First-principles data

1. HfSi2 (space group Cmcm), interstitial Si, in an open site, not as a dumbbell, lowest such form found: PBEsol + dilute-defect thermodynamics (remark: not checked against measurements) E_f^eff (300 °C, stoichiometric) 3.49 eV, effective formation energy at 300 °C with 0.2 at.% excess Hf 4.32 eV, effective formation energy at 300 °C with 0.2 at.% excess Si 3.08 eV
2. gas-phase reaction Co(acac)3 → Co(acac)2 + acac, acac: acetylacetonato: PBE0-D3(BJ) R(Co-O_LG) in the reactant, LG = leaving group 1.875 Å, total Wiberg-Mayer bond order to the dissociating ligand 0.80, total Bader charge of the departing ligand in the reactant complex -0.53 e, electronic dissociation energy to frozen fragments 327 kJ mol⁻¹